DFT results

According to r²SCAN, the (011) surface of Sc6Pd5Ge (Immm) (ending in half a plane of Ge over Sc) has a directionally averaged tensile surface stress of 0.8 N/m. According to r²SCAN+rVV10, the (121) surface of In4Te3Se (P2/c) (ending in In4Te3Se over In4Te3Se) has a directionally averaged tensile surface stress of 1.4 N/m. According to r²SCAN, the (101) face of NiCaSiN (P4/nmm) (Ca-terminated, with Ni beneath) has a directionally averaged tensile surface stress of -0.1 N/m. According to r²SCAN, the (001) face of Y2B5 (P21/c) (terminated by a half layer of Y, with B, Y, B, B, 2 B, 2 B, B, B, Y, B and 2 Y beneath) has a directionally averaged tensile surface stress of 0.9 N/m. According to r²SCAN+rVV10, the (100) face of Bi4Ba3Li4 (Immm) (Bi4Ba3Li4-terminated, with Bi4Ba3Li4 beneath) has a directionally averaged tensile surface stress of 0.3 N/m. At the r²SCAN level, the (131) face of Au2Mg (Cmcm) (Au2Mg-terminated, with Au2Mg beneath) shows a directionally averaged tensile surface stress of 2.5 N/m. According to r²SCAN, the (01-12) face of Os2Ba6ON6 (R-3) (terminated by a half layer of O, with 2 Ba beneath) has a directionally averaged tensile surface stress of -0.9 N/m. At the r²SCAN level, the (201) surface of Hf3N4 (C2/m) (ending in N over Hf) shows a directionally averaged tensile surface stress of 2.0 N/m.